| crystal | symmetry | case | theory | remark | electron work function [eV] |
|---|---|---|---|---|---|
| FeRh2Al8 | - | thin film exposing the (001) face, with a thickness of about 11 Å, orientation given in the ordered crystal's own axes | vdW-DF-C09 | not the ground state | 4.40 |
| Pd3Ag | Pm-3m, #221 | (111) face, film 4.5 angstroms in thickness | GGA-PBEsol | - | 5.21 |
| WMoRu6 | P-3m1 | (10-10) surface, 9.4 Å film | GGA-PBEsol | - | 4.51 |
| ZrIr6Al5 | Cmmm, #65 | (010) face, film 12.5 angstroms in thickness | GGA-PBEsol | - | 5.07 |